Simulation summary

Within BLYP, YSO (C2/m, no. 12) (Cm order with 54% unlike pairs) is found to have an energy relative to the Cm order with 82% unlike pairs of 290.6 meV/atom.